At the DFT (PBE) level, rock-salt NbC [Fm-3m] shows a lattice constant a of 4.478 Å, a density of 7.761 g/cm³ and a mean distance to the nearest neighbour of 2.239 Å. Experiment gives it a = 4.471 Å (NaCl type, powder, 301 K, X-ray diffraction) and a density of 7.83 g/cm³.
At the DFT (r2SCAN) level, CoFe [R-3m, rhombohedral] (remark: doubtful: it includes the strain energy of another functional's geometry) shows an energy of formation of 0.02 eV/atom.
According to HSE06@PBE, Mg3CdZn2Te6 [Pm] has a calculated band gap of 1.92 eV.
According to HSE06@PBE, In2Ga3Al3N8 [Pm, monoclinic] (-1% biaxial strain in the (001) plane) has a calculated smallest direct gap of 2.186 eV.